| formula | case | theory | remark | result |
|---|---|---|---|---|
| amorphous HfO2 with 6.7 OH per nm² | reaction O-H* + HfCl4 → O-HfCl3* + HCl at a full inhibitor layer of pinacolborane (bound by HBpin + H* → BC6H12O2* + H2; 3.3 per nm²), less one molecule per cell,, 1.19 nm² cell | ωB97M-V//r2SCAN+rVV10 | not checked against measurements; one patch of a glass that a learned potential made | reaction energy from the separated reactants to the adsorbed products -1.13 eV; net reaction energy with reactants and products at infinite separation -0.76 eV |
| clean TiN(100) surface | reaction Ru(EtCp)2 → C14H17Ru* + H* (by C-H scission, on the surface's metal atoms; Ru(EtCp)2 = bis(ethylcyclopentadienyl)ruthenium) at a full inhibitor layer of diethyl sulfide (bound by Et2S → C2H5S* + C2H5*; 2.2 per nm²), less one molecule per cell,, 1.78 nm² cell | r2SCAN+rVV10 | not checked against measurements; other bonds change too; the inhibitors move aside, over an unknown barrier | reaction energy from the separated reactants to the adsorbed products -0.02 eV |
| amorphous SiO2 surface with an OH density of 4.1 nm⁻² | reaction [C8H17O3P]H* + MoCl5 → [C8H17O3P]MoCl4* + HCl at a full inhibitor layer of octylphosphonic acid (bound by OctPO3H2 + OH* → PC8H18O3* + H2O; 4.1 per nm²), 1.45 nm² cell | optB88-vdW//r2SCAN+rVV10 | not checked against measurements; one patch of a glass that a learned potential made; the slab has a lower form | reaction energy from the separated reactants to the adsorbed products 0.77 eV; net reaction energy with reactants and products at infinite separation -0.18 eV |